compound; symmetry; case; method; dNN(C–S) at q = +2 [Å]; displacement of C from the lattice site in charge state +2 [Å]; dNN(C–S) at q = 0 [Å]; displacement of C from the lattice site in charge state 0 [Å]; dNN(C–S) at q = -2 [Å]; displacement of C from the lattice site in charge state -2 [Å]
1T-hafnium disulfide; P-3m1; C on the Hf site; r²SCAN+rVV10; 1.73; 1.42; 1.72; 1.28; 1.79; 1.51